Simulation summary

When NiAs-type nickel bismuthide (10-10) [P6₃/mmc, hexagonal] (14.5 Å film) is calculated with LDA, the E_vac − EF is 4.27 eV.